gaseous Ti(OEt)2⁻, doublet, anion of: diethoxotitanium
functional: B2GP-PLYP-D3(BJ)//ωB97X-D3(BJ)
remark: spin-contaminated
relative electronic energy of the quartet state (doublet = 0): 0.66 eV

amorphous InZnO_x (In/Zn = 2/1), In atom (bonded to 5 O; 3.29 Å from the defect) at interstitial H (charge -1; as a hydroxyl; nearest metals Zn at 2.5 Å, Zn at 2.6 Å, In at 2.6 Å, In at 2.6 Å and In at 2.8 Å)
functional: r2SCAN
remark: not checked against measurements; a learned potential made the glass; it may ionize in a larger cell; metals trap two of the electrons, and in HSE06 such forms are almost never as stable as charge +1; includes a lasting rearrangement of the glass; without the cell's charged background, about 0.2 eV higher per unit of positive charge; with the core hole its sign may differ
initial-state contribution to the In 1s binding energy shift from the average over In atoms in the defect-free film: -0.14 eV
initial-state indium 1s core-electron binding energy minus that of the same atom without the defect: -0.18 eV